[r2SCAN meta-GGA] Cd2Pb4Se5Te [C2, #5]: E_form = -0.62 eV atom⁻¹